| compound | symmetry | system | theory | remark | ionisation energy [eV] |
|---|---|---|---|---|---|
| GaSF | - | 2D form | HSE | doubtful | 7.84 |
| Pb4GeTe5(11-20) | No. 166 | 4.5 Å thick film | GGA-PBEsol | - | 4.63 |